Within LAK, calcium squarate (#141) (+1.6% uniaxial strain along [100], other dimensions held) is found to have a calculated energy gap of 4.4 eV. Within HSE06, calcium lanthanum nickel silicide (CaLa3Ni2Si2) (#1) (on the lattice of CaLa3Pt2Si2) is found to have a calculated energy gap of 0.0 eV. Within HSE06+D3(BJ), Bi2S2Se (#166) is found to have a calculated energy gap of 1.2 eV. Within LDA, strontium indium arsenide (SrIn2As2) (#166) is found to have a calculated energy gap of 0.0 eV. Within HSE06, Ru7Rh2Ni (P3m1) (-4.5% biaxial strain in the (0001) plane, other dimensions held) is found to have a calculated energy gap of 0.0 eV. Within HSE06, chalcopyrite AgGaS2 (I-42d) (+3% uniaxial strain along [100]) is found to have a calculated energy gap of 2.3 eV. As measured, unstrained AgGaS2 (chalcopyrite, I-42d) has a band gap of 2.64 eV. Within HSE06, Ca4MgIn3 intermetallic (#166) is found to have a calculated energy gap of 0.0 eV. LiO2Br (#138) (on the lattice of LiO2Cl) was studied in RS-DDH, where its calculated energy gap equals 3.6 eV. Within HISS, ZnCdMnNbO6 (#1) (spins alternating (010) planes) is found to have a calculated energy gap of 3.7 eV. magnesium gallium hafnium oxide (MgGa2HfO6) (#146) (-1.5% uniaxial strain along [0001]) was studied in PBEsol, where its calculated energy gap equals 3.7 eV. Within PBEsol+DMFT, Fe3Ni5 (R-3m) (-1.6% biaxial strain in the (0001) plane) is found to have a calculated energy gap of 0.0 eV. ordered Zr0.2Ti0.8N (#139) was studied in PBEsol+DMFT, where its calculated energy gap equals 0.0 eV.